WTi2Pt (space group P4/mmm) by EAM (force field) (remark: without LO-TO splitting) -> top zone-centre optical mode 271 1/cm